Crystal; Symmetry; Functional; Colour parameter L*; a* value; CIELAB b* (+ yellow, − blue); C*
tetragonal Mn2AlB2; P4/mbm; r2SCAN; 77; -2; 7; 7
BaCuZn4; C2/m; r2SCAN; 85; -3; 1; 3
tetragonal BaZn2GaGe; I4mm; r2SCAN; 76; 0.00; -4; 4
rhombohedral Cr2PdC; R3m; r2SCAN; 78; 3; 1; 3
orthorhombic TaRuRhPd; Pmmm; r2SCAN; 84; -1; 1; 2
orthorhombic SrCaCuTe3; Cmcm; r²SCAN+rVV10; 46; -5; -12; 13
rhombohedral CaY2Ir9; R-3m; r2SCAN; 84; 0.00; 4; 4
Fe5Al4; I4/mmm; r2SCAN; 76; 1; -1; 2
rhombohedral Sc2PTe; R3m; r2SCAN; 68; -1; -3; 3
orthorhombic Fe5Rh; Cmmm; r2SCAN; 80; 0.00; 5; 5
MnNi2Pd; P4/mmm; r2SCAN; 81; -4; -1; 4
cubic Nb3AuGa; P213; r2SCAN; 82; -1; 3; 3
tetragonal Mg2AgAu; P4/mmm; r2SCAN; 93; -2; -1; 3
orthorhombic La3Pd2Cu3; Cmcm; r2SCAN; 74; 7; 3; 7
cubic SrPt4Tl; F-43m; r2SCAN; 81; 2; 1; 2
rhombohedral La2NiTe; R-3m; r²SCAN+rVV10; 69; -3; -5; 6